Calculated properties

r2SCAN+rVV10 run on Pd5Te8 [#164] finished: ρ_calc = 8.17 g/cc, cohesive energy (E_coh) = 3.58 eV per atom, electronic DOS g(E_F) = 0.509 per eV per atom